PBEsol on rescaled r2SCAN geometries gives O migration by the interstitial mechanism in Ti3SiC2 (P63/mmc) (at rest O takes a site of C and pushes that atom out) (remark: not checked against measurements; the lowest interstitial has a host atom off its site, which may take a high barrier to reach; reaching this path from the most stable site may cost more) a migration barrier for diffusion within the (001) plane (without zero-point energy) of 1.34 eV and a migration barrier for diffusion within the (001) plane (with zero-point energy from r2SCAN) of 1.32 eV.
RPBE on rescaled r2SCAN geometries predicts that O(i) diffusion in NbSi2 (P6222, #180) (remark: not checked against measurements; reaching this path from the most stable site may cost more) has a migration barrier for diffusion within the (001) plane (without zero-point energy) of 0.40 eV and a migration barrier for diffusion within the (001) plane (with zero-point energy from r2SCAN) of 0.38 eV.
PBEsol on rescaled r2SCAN geometries gives C(i) diffusion in Si2W (I4/mmm, #139) (remark: not checked against measurements) a migration barrier for diffusion within the (001) plane (without zero-point energy) of 0.95 eV and a migration barrier for diffusion within the (001) plane (with zero-point energy from r2SCAN) of 0.92 eV.
r2SCAN predicts that O(i) diffusion in MoP (P-6m2, #187) (remark: not checked against measurements) has a migration barrier for diffusion within the (001) plane (without zero-point energy) of 2.33 eV and a migration barrier for diffusion within the (001) plane (with zero-point energy) of 2.32 eV.
r2SCAN+rVV10 on rescaled r2SCAN geometries gives S(i) diffusion in Al3Ru2 (I4/mmm, #139) (remark: not checked against measurements) a migration barrier for diffusion within the (001) plane (without zero-point energy) of 2.36 eV and a migration barrier for diffusion within the (001) plane (with zero-point energy from r2SCAN) of 2.35 eV.